First-principles data

At the r2SCAN+rVV10 level, a freestanding (111)-oriented Hf0.5Zr0.5O2 thin film 5 cation layers thick, cut from the ferroelectric orthorhombic Pca2_1 phase (polar axis c, Hf and Zr in alternate planes, with 1 × (O replaced by N on the positive face and O replaced by F on the negative face) per 45 Å² cell) (remark: not checked against measurements) shows a normalised mid-film polar displacement δ/δ_bulk along the bulk displacement direction of 102 %, an in-plane cation–anion polar displacement magnitude δ_∥ at the film center of 0.234 Å and a mid-film polar displacement δ_z (cations relative to anions, z toward the positive face) of 0.178 Å.
At the r2SCAN+rVV10 level, a freestanding (011)-oriented HfO2 thin film 8 cation layers thick, cut from the ferroelectric orthorhombic Pca2_1 phase (polarization along c, NH substituted for O on both surfaces, 3 per surface per 37 Å² cell) (remark: not checked against measurements) shows a normalised mid-film polar displacement δ/δ_bulk along the bulk displacement direction of 41 %, an in-plane cation–anion polar displacement magnitude δ_∥ at the film center of 0.123 Å and a mid-film polar displacement δ_z (cations relative to anions, z toward the positive face) of 0.046 Å.
According to r2SCAN+rVV10, a free-standing (001) film of 12 cation layers cut from polar orthorhombic (Pca21) ZrO2 (polar axis c, with 1 × (OH⁻ added on the positive face and H⁺ added on the negative face) per 27 Å² cell) (remark: not checked against measurements) has a normalised mid-film polar displacement δ/δ_bulk along the bulk displacement direction of 109 %, an in-plane cation–anion polar displacement magnitude δ_∥ at the film center of 0.002 Å and a mid-film polar displacement δ_z (cations relative to anions, z toward the positive face) of 0.314 Å.